Within transition-state theory on r²SCAN+rVV10, one CO2 molecule in organosilicate glass (SiCOH) with one methyl group to three Si (modelled as Si30C10O55H30) (remark: not checked against measurements; the glass is a bond-switching model; uncertain by an order of magnitude or more; a real film may be far more permeable; in some cells one of the path's saddles is unconfirmed, so the barrier may be too low) is found to have a 5-cell median of log₁₀ permeability at 200 °C in the dilute limit, with permeability in mol·m/(m²·s·Pa) of -17.7 and a 5-cell median of log₁₀ permeability at 400 °C in the dilute limit, with permeability in mol·m/(m²·s·Pa) of -16.8. One HCl molecule in Si32C16O48H32 supercell representing OSG (SiCOH) with one CH2 bridge per three oxygen bridges (at the bottleneck of one simulation cell, centered 1.45 Å from the nearest atom of the unperturbed glass, shortest guest–host contact H···O 1.93 Å) was studied in transition-state theory on r²SCAN+rVV10 (remark: not checked against measurements; the glass is a bond-switching model; what the saddle joins is unconfirmed; a lower path may be missing; the top is approximate, as no saddle converged; uncertain by an order of magnitude or more; a real film may be far more permeable), where its log10 of that cell's dilute-gas permeability in mol/(m s Pa) at 200 °C equals -20.9 and its log10 of that cell's dilute-gas permeability in mol/(m s Pa) at 400 °C equals -19.2. One H2O molecule in non-crystalline Si4O5N2 (at one cell's limiting aperture, a ring window of 8 Si, 4 N and 4 O atoms, centered 1.59 Å from the closest atom of the undeformed glass, nearest contact H–O 1.38 Å) was studied in transition-state theory on r²SCAN+rVV10 (remark: not checked against measurements; a learned potential made the glass; for the intact gas, which may also react with the glass; uncertain by an order of magnitude or more; a real film may be far more permeable), where its log10 of that cell's dilute-gas permeability in mol/(m s Pa) at 200 °C equals -27.0, its log10 of that cell's dilute-gas permeability in mol/(m s Pa) at 400 °C equals -23.9 and its log10 of that cell's dilute-gas permeability in mol/(m s Pa) at 900 °C equals -20.7. One Kr atom in amorphous hydrogenated silicon nitride (SiN:H) with 20 atomic percent hydrogen (simulation cell Si44N62H26) (diffusion bottleneck in one simulation cell, ring of 6 Si + 6 N, center 0.92 Å from the nearest unperturbed host atom, closest contact d(Kr–H) = 2.26 Å) was studied in transition-state theory on r²SCAN+rVV10 (remark: not checked against measurements; the glass is a bond-switching model; uncertain by an order of magnitude or more; a real film may be far more permeable), where its log10 of that cell's dilute-gas permeability in mol/(m s Pa) at 25 °C equals -102.1, its log10 of that cell's dilute-gas permeability in mol/(m s Pa) at 200 °C equals -69.7 and its log10 of that cell's dilute-gas permeability in mol/(m s Pa) at 400 °C equals -53.3. One CO2 molecule in densified amorphous SiO2 was studied in transition-state theory on PBE0-D3(BJ) on r²SCAN+rVV10 geometries (remark: not checked against measurements; the glass is a bond-switching model; uncertain by an order of magnitude or more; a real film may be far more permeable; in some cells a lower path may be missing), where its 5-cell median of log₁₀ permeability at 25 °C in the dilute limit, with permeability in mol·m/(m²·s·Pa) equals -54.5, its 5-cell median of log₁₀ permeability at 200 °C in the dilute limit, with permeability in mol·m/(m²·s·Pa) equals -40.3, its 5-cell median of log₁₀ permeability at 400 °C in the dilute limit, with permeability in mol·m/(m²·s·Pa) equals -33.1 and its 5-cell median of log₁₀ permeability at 900 °C in the dilute limit, with permeability in mol·m/(m²·s·Pa) equals -25.7. Within transition-state theory on r²SCAN+rVV10, one Kr atom in non-crystalline AlN (at the bottleneck of one simulation cell, centered 0.85 Å from the nearest atom of the unperturbed glass, shortest guest–host contact Kr···N 2.60 Å) (remark: not checked against measurements; a learned potential made the glass; bonds of the glass change; the gas only turns or shifts at the saddle; a lower path may be missing; uncertain by an order of magnitude or more; a real film may be far more permeable) is found to have a log10 of that cell's dilute-gas permeability in mol/(m s Pa) at 25 °C of -167.7, a log10 of that cell's dilute-gas permeability in mol/(m s Pa) at 200 °C of -111.1 and a log10 of that cell's dilute-gas permeability in mol/(m s Pa) at 400 °C of -82.4. Within transition-state theory on r²SCAN+rVV10, one HCl molecule in porous organosilicate glass (SiCOH) with two methyl groups to three Si (modelled as Si27C18O45H54) (remark: not checked against measurements; the glass is a bond-switching model; may hold only below about 10^5 Pa; uncertain by an order of magnitude or more; a real film may be far more permeable; in some cells a lower path may be missing, or the top is approximate, as no saddle converged, or the gas only turns or shifts at the saddle) is found to have a 5-cell median of log₁₀ permeability at 25 °C in the dilute limit, with permeability in mol·m/(m²·s·Pa) of -10.3. Within transition-state theory on rev-vdW-DF2 on r²SCAN+rVV10 geometries, one Ne atom in non-crystalline SiO2 with 1 mol of OH per 6 mol of Si (simulation cell Si36O75H6) (remark: not checked against measurements; the glass is a bond-switching model; uncertain by an order of magnitude or more; a real film may be far more permeable; in some cells the top is approximate, as no saddle converged) is found to have a 5-cell median of log₁₀ permeability at 25 °C in the dilute limit, with permeability in mol·m/(m²·s·Pa) of -22.2, a 5-cell median of log₁₀ permeability at 200 °C in the dilute limit, with permeability in mol·m/(m²·s·Pa) of -19.1 and a 5-cell median of log₁₀ permeability at 400 °C in the dilute limit, with permeability in mol·m/(m²·s·Pa) of -17.5. Within transition-state theory on rev-vdW-DF2 on r²SCAN+rVV10 geometries, one CO molecule in a-SiCN:H with 39 at.% H (modeled as Si36N22C28H54) (remark: not checked against measurements; the glass is a bond-switching model; for the intact gas, which may also react with the glass; uncertain by an order of magnitude or more; a real film may be far more permeable; in some cells the gas only turns or shifts at the saddle) is found to have a 5-cell median of log₁₀ permeability at 25 °C in the dilute limit, with permeability in mol·m/(m²·s·Pa) of -23.4, a 5-cell median of log₁₀ permeability at 200 °C in the dilute limit, with permeability in mol·m/(m²·s·Pa) of -20.4 and a 5-cell median of log₁₀ permeability at 400 °C in the dilute limit, with permeability in mol·m/(m²·s·Pa) of -18.8. One CO2 molecule in glassy phosphosilicate network of composition Si32P4O74 with 0.125 P atoms per Si (at one cell's limiting aperture, a ring window of 7 Si, 1 P and 8 O atoms, centered 2.04 Å from the closest atom of the undeformed glass, nearest contact C–O 2.48 Å) was studied in transition-state theory on r²SCAN+rVV10 (remark: not checked against measurements; the glass is a bond-switching model; uncertain by an order of magnitude or more; a real film may be far more permeable), where its log10 of that cell's dilute-gas permeability in mol/(m s Pa) at 200 °C equals -26.4, its log10 of that cell's dilute-gas permeability in mol/(m s Pa) at 400 °C equals -23.1 and its log10 of that cell's dilute-gas permeability in mol/(m s Pa) at 900 °C equals -19.7. Within transition-state theory on r²SCAN+rVV10, one Ne atom in amorphous TiO2 (at one cell's bottleneck, in a ring of 5 Ti and 5 O atoms, centred 1.34 Å from the nearest atom of the undisturbed glass, closest contact Ne to O 2.27 Å) (remark: not checked against measurements; a learned potential made the glass; bonds of the glass change; the top is approximate, as no saddle converged; uncertain by an order of magnitude or more; a real film may be far more permeable) is found to have a log10 of that cell's dilute-gas permeability in mol/(m s Pa) at 25 °C of -46.9, a log10 of that cell's dilute-gas permeability in mol/(m s Pa) at 200 °C of -34.6 and a log10 of that cell's dilute-gas permeability in mol/(m s Pa) at 400 °C of -28.4. One triplet O2 molecule in FSG (SiOF) with 7 at.% F (modeled as Si36F8O68) was studied in transition-state theory on rev-vdW-DF2 on r²SCAN+rVV10 geometries (remark: not checked against measurements; the glass is a bond-switching model; the search can miss sites where the gas takes an electron or reacts; uncertain by an order of magnitude or more; a real film may be far more permeable; in some cells the top is approximate, as no saddle converged), where its 5-cell median of log₁₀ permeability at 25 °C in the dilute limit, with permeability in mol·m/(m²·s·Pa) equals -23.0, its 5-cell median of log₁₀ permeability at 200 °C in the dilute limit, with permeability in mol·m/(m²·s·Pa) equals -20.1, its 5-cell median of log₁₀ permeability at 400 °C in the dilute limit, with permeability in mol·m/(m²·s·Pa) equals -18.5 and its 5-cell median of log₁₀ permeability at 900 °C in the dilute limit, with permeability in mol·m/(m²·s·Pa) equals -16.8. Within transition-state theory on r²SCAN+rVV10, one Ar atom in amorphous silicon oxycarbide with 9% C and no H (modelled as Si42C10O64) (at one cell's bottleneck, in a ring of 12 Si, 1 C and 11 O atoms, centred 2.79 Å from the nearest atom of the undisturbed glass, closest contact Ar to O 2.88 Å) (remark: not checked against measurements; the glass is a bond-switching model; may hold only below about 10^5 Pa; the top is approximate, as no saddle converged; uncertain by an order of magnitude or more; a real film may be far more permeable) is found to have a log10 of that cell's dilute-gas permeability in mol/(m s Pa) at 25 °C of -13.4. Within transition-state theory on r²SCAN on r²SCAN+rVV10 geometries, one Ar atom in a-C:H (36 at.% H, C96H54) (remark: not checked against measurements; the glass is a bond-switching model; uncertain by an order of magnitude or more; a real film may be far more permeable) is found to have a 5-cell median of log₁₀ permeability at 25 °C in the dilute limit, with permeability in mol·m/(m²·s·Pa) of -53.6, a 5-cell median of log₁₀ permeability at 200 °C in the dilute limit, with permeability in mol·m/(m²·s·Pa) of -38.9 and a 5-cell median of log₁₀ permeability at 400 °C in the dilute limit, with permeability in mol·m/(m²·s·Pa) of -31.5. Within transition-state theory on r²SCAN+rVV10, one CO molecule in Si22C22O33H66 supercell representing low-k OSG (SiCOH) with one terminal methyl per Si (at the bottleneck of one simulation cell, centered 1.76 Å from the nearest atom of the unperturbed glass, shortest guest–host contact O···H 2.34 Å) (remark: not checked against measurements; the glass is a bond-switching model; uncertain by an order of magnitude or more; a real film may be far more permeable) is found to have a log10 of that cell's dilute-gas permeability in mol/(m s Pa) at 25 °C of -18.3, a log10 of that cell's dilute-gas permeability in mol/(m s Pa) at 200 °C of -17.1 and a log10 of that cell's dilute-gas permeability in mol/(m s Pa) at 400 °C of -16.4. One Ar atom in borosilicate glass with four B to 15 Si (modelled as Si30B8O72) (at one cell's bottleneck, in a ring of 8 Si, 3 B and 11 O atoms, centred 1.92 Å from the nearest atom of the undisturbed glass, closest contact Ar to O 2.67 Å) was studied in transition-state theory on r²SCAN+rVV10 (remark: not checked against measurements; the glass is a bond-switching model; uncertain by an order of magnitude or more; a real film may be far more permeable), where its log10 of that cell's dilute-gas permeability in mol/(m s Pa) at 200 °C equals -23.7, its log10 of that cell's dilute-gas permeability in mol/(m s Pa) at 400 °C equals -20.8 and its log10 of that cell's dilute-gas permeability in mol/(m s Pa) at 900 °C equals -17.9. One NO molecule in a-SiOCN containing 11 at.% H (Si40O40N18C10H14 cell) (at the bottleneck of one simulation cell, centered 1.88 Å from the nearest atom of the unperturbed glass, shortest guest–host contact N···H 2.02 Å) was studied in transition-state theory on r²SCAN+rVV10 (remark: not checked against measurements; the glass is a bond-switching model; the search can miss sites where the gas takes an electron or reacts; may hold only below about 10^5 Pa; the gas only turns or shifts at the saddle; uncertain by an order of magnitude or more; a real film may be far more permeable), where its log10 of that cell's dilute-gas permeability in mol/(m s Pa) at 25 °C equals -15.8. One H2O molecule in amorphous SiO_x network with stoichiometry x = 1.5 (represented by Si44O66) (in the ring of 8 Si and 6 O forming one cell's limiting constriction, whose centre lies 2.11 Å from the nearest atom of the undistorted network, shortest contact 1.64 Å for H···O) was studied in transition-state theory on r²SCAN+rVV10 (remark: not checked against measurements; the glass is a bond-switching model; may hold only below about 10^2 Pa; uncertain by an order of magnitude or more; a real film may be far more permeable), where its log10 of that cell's dilute-gas permeability in mol/(m s Pa) at 25 °C equals -25.1. One H2 molecule in non-crystalline Nb2O5 was studied in transition-state theory on PBE0-D3(BJ) on r²SCAN+rVV10 geometries (remark: not checked against measurements; a learned potential made the glass; uncertain by an order of magnitude or more; a real film may be far more permeable), where its 5-cell median of log₁₀ permeability at 25 °C in the dilute limit, with permeability in mol·m/(m²·s·Pa) equals -26.5, its 5-cell median of log₁₀ permeability at 200 °C in the dilute limit, with permeability in mol·m/(m²·s·Pa) equals -21.6 and its 5-cell median of log₁₀ permeability at 400 °C in the dilute limit, with permeability in mol·m/(m²·s·Pa) equals -19.1. Within transition-state theory on r²SCAN+rVV10, one Ar atom in a-SiCN:H with 21 at.% H (modeled as Si46N32C26H28) (one cell's bottleneck, 9 Si/4 C/5 N ring, center 1.34 Å from nearest pristine-glass atom, min. contact 2.05 Å (Ar–H)) (remark: not checked against measurements; the glass is a bond-switching model; uncertain by an order of magnitude or more; a real film may be far more permeable) is found to have a log10 of that cell's dilute-gas permeability in mol/(m s Pa) at 25 °C of -59.7, a log10 of that cell's dilute-gas permeability in mol/(m s Pa) at 200 °C of -42.9 and a log10 of that cell's dilute-gas permeability in mol/(m s Pa) at 400 °C of -34.4. One H2 molecule in non-crystalline Al2O3 (at the migration bottleneck of one model cell, inside a ring containing 4 Al and 4 O, centre 1.73 Å from the nearest atom of the guest-free glass, minimum guest–host distance 1.83 Å (H–Al)) was studied in transition-state theory on r²SCAN+rVV10 (remark: not checked against measurements; a learned potential made the glass; uncertain by an order of magnitude or more; a real film may be far more permeable), where its log10 of that cell's dilute-gas permeability in mol/(m s Pa) at 25 °C equals -55.3, its log10 of that cell's dilute-gas permeability in mol/(m s Pa) at 200 °C equals -39.8 and its log10 of that cell's dilute-gas permeability in mol/(m s Pa) at 400 °C equals -32.1. One H2 molecule in amorphous Ta2O5 was studied in transition-state theory on rev-vdW-DF2 on r²SCAN+rVV10 geometries (remark: not checked against measurements; a learned potential made the glass; uncertain by an order of magnitude or more; a real film may be far more permeable; in some cells a lower path may be missing, or the top is approximate, as no saddle converged), where its 5-cell median of log₁₀ permeability at 25 °C in the dilute limit, with permeability in mol·m/(m²·s·Pa) equals -36.5, its 5-cell median of log₁₀ permeability at 200 °C in the dilute limit, with permeability in mol·m/(m²·s·Pa) equals -28.1 and its 5-cell median of log₁₀ permeability at 400 °C in the dilute limit, with permeability in mol·m/(m²·s·Pa) equals -23.8. Within transition-state theory on r²SCAN+rVV10, one H2 molecule in non-crystalline Si2N2O (diffusion bottleneck in one simulation cell, ring of 5 Si + 5 N, center 2.09 Å from the nearest unperturbed host atom, closest contact d(H–O) = 2.21 Å) (remark: not checked against measurements; a learned potential made the glass; uncertain by an order of magnitude or more; a real film may be far more permeable) is found to have a log10 of that cell's dilute-gas permeability in mol/(m s Pa) at 25 °C of -35.0, a log10 of that cell's dilute-gas permeability in mol/(m s Pa) at 200 °C of -27.1, a log10 of that cell's dilute-gas permeability in mol/(m s Pa) at 400 °C of -23.1 and a log10 of that cell's dilute-gas permeability in mol/(m s Pa) at 900 °C of -19.0. One HCl molecule in borophosphosilicate glass with three B and two P to 14 Si (modelled as Si28B6P4O75) (at one cell's bottleneck, centred 1.49 Å from the nearest atom of the undisturbed glass, closest contact H to O 1.97 Å) was studied in transition-state theory on r²SCAN+rVV10 (remark: not checked against measurements; the glass is a bond-switching model; may hold only below about 10^4 Pa; for the intact gas, which may also react with the glass; the gas reacts beyond the saddle; uncertain by an order of magnitude or more; a real film may be far more permeable), where its log10 of that cell's dilute-gas permeability in mol/(m s Pa) at 25 °C equals -45.9.